Simulation summary

Calculations on a (001) slab of silicon-II (4.6 Å slab) with DFT-PBEsol yield a surface energy of 1.06 J/m2. Measurements on Si (Fd-3m) find a surface energy of 1.24 J/m². With DFT-r2SCAN, we obtain for a (110) slab of potarite (HgPd) (12.7 Å slab) (remark: doubtful: it includes the strain energy of another functional's geometry) a surface energy of 0.78 J/m2. With DFT-PBEsol, we obtain for a (100) slab of GaMnGe (P4/nmm, No. 129) (7.9 Å slab) (remark: doubtful: it includes the strain energy of another functional's geometry) a surface energy of 1.42 J/m2. Calculations on a (0001) slab of corundum-type rhodium sesquioxide (9.4 Å slab) with revTPSS (remark: doubtful: it includes the strain energy of another functional's geometry) yield a surface energy of 1.54 J/m2. With r²SCAN+D4, we obtain for a (311) slab of gold (Fm-3m, No. 225) (8.6 Å slab) (remark: doubtful: it includes the strain energy of another functional's geometry) a surface energy of 1.28 J/m2. In experiments on Au (Fm-3m), the mean surface energy is 1.39 J/m² (at melting point). With PET-OMAD-S+D3(BJ) (machine-learned potential), we obtain for a (100) slab of AlGa2P3 (I-4m2, No. 119) (7.7 Å slab) a surface energy of 1.22 J/m2. Calculations on a (110) slab of rock-salt quicklime (13.7 Å slab) with rigid-ion Morse (force field) yield a surface energy of 1.47 J/m2. When CaO (Fm-3m) is measured, the mean surface energy is 1.31 J/m² (296 K, total surface energy, heat of solution). With DFT-PBE, we obtain for the (010) surface of YSc2In2N5 (Imm2) (4.6 Å film) (remark: doubtful: it includes the strain energy of another functional's geometry) a surface energy of 0.88 J/m2. With WC, we obtain for a (11-20) slab of ordered Hf0.5Zr0.5N (P-6m2, No. 187) (9.5 Å slab) (remark: doubtful: it includes the strain energy of another functional's geometry) a surface energy of 2.91 J/m2. Calculations on a (110) slab of zircon-type yttrium arsenate (10.0 Å slab) with DFT-r2SCAN yield a surface energy of 0.99 J/m2. With DFT-PBEsol, we obtain for a (010) slab of ordered Sn0.5Ge0.5O2 (Cmmm, No. 65) (13.1 Å slab) a surface energy of 1.11 J/m2. With PET-OMAD-S (machine-learned potential), we obtain for a (100) slab of ordered Si1.5Ge0.5C (Imm2, No. 44) (8.0 Å slab) a surface energy of 1.63 J/m2. With DFT-PBEsol, we obtain for a (001) slab of perovskite cadmium metastannate (8.2 Å slab) a surface energy of 1.23 J/m2. Calculations on the (100) surface of ZrTi5N6 (C2/m) (6.4 Å film) with vdW-DF-C09 (remark: doubtful: it includes the strain energy of another functional's geometry) yield a surface energy of 2.05 J/m2. Calculations on a (11-20) slab of NiCo2Mo2Si4 (P3m1, No. 156) (7.5 Å slab) with PET-OMat-S (machine-learned potential) yield a surface energy of 1.81 J/m2. With PET-MAD-S 1.6 (machine-learned potential), we obtain for a (100) slab of Al4CuRh (I422, No. 97) (9.0 Å slab) a surface energy of 1.69 J/m2. With PET-MAD-S 1.6 (machine-learned potential), we obtain for a (111) slab of rubidium hexabromoantimonate(IV) (Fm-3m, No. 225) (18.4 Å slab) a surface energy of 0.09 J/m2. With DFT-PBE, we obtain for a (10-10) slab of MoTiN2 (P-3m1, No. 164) (5.0 Å slab) a surface energy of 1.77 J/m2. Calculations on a (110) slab of MoTiSi4 (F222, No. 22) (4.0 Å slab) with DFT-PBEsol yield a surface energy of 2.15 J/m2. Calculations on a (010) slab of WTaN2 (Cm, No. 8) (4.5 Å slab) with PET-OMat-S (machine-learned potential) yield a surface energy of 1.28 J/m2. Calculations on a (110) slab of ordered PbS0.5Se0.5 (P4/mmm, No. 123) (9.2 Å slab) with MACE-MPA-0 (machine-learned potential) yield a surface energy of 0.22 J/m2. With DFT (LDA), we obtain for a (11-20) slab of Si2CGe (P3m1, No. 156) (10.3 Å slab) (remark: doubtful: it includes the strain energy of another functional's geometry) a surface energy of 0.35 J/m2. With DFT-PBE, we obtain for the (100) surface of CsCNO (Pnma) (3.9 Å film) (remark: doubtful: it includes the strain energy of another functional's geometry) a surface energy of 0.11 J/m2. With DFT-PBE, we obtain for a (010) slab of AgW3 (Cmmm, No. 65) (6.6 Å slab) (remark: doubtful: it includes the strain energy of another functional's geometry) a surface energy of 2.36 J/m2.